* Al(acac)(CH3)* on Mo(321), acac: acetylacetonate: optB88-vdW//rev-vdW-DF2 (remark: the same calculation in rev-vdW-DF2 missed its lab check) E_form using solid Al and CH4, H2O and H2 gases as references 0.73 eV
* CHCHCCHCHC adsorbed on Co(0001): RPBE//rev-vdW-DF2 (remark: the same calculation in rev-vdW-DF2 missed its lab check) E_form using CH4 gas and H2 gas as references 8.91 eV
* SiCl on the silicon-terminated (021) surface of C49-phase TiSi2 (lattice parameters a < c < b): RPBE//rev-vdW-DF2 (remark: the same calculation in rev-vdW-DF2 missed its lab check) formation energy referenced to gas-phase SiH4, HCl and H2 -1.09 eV
* TiBr2 adsorbed on N/Ti-terminated TiN(100): rev-vdW-DF2 (remark: this method missed its lab check) formation energy w.r.t. Ti(s) + HBr(g) + H2(g) -3.82 eV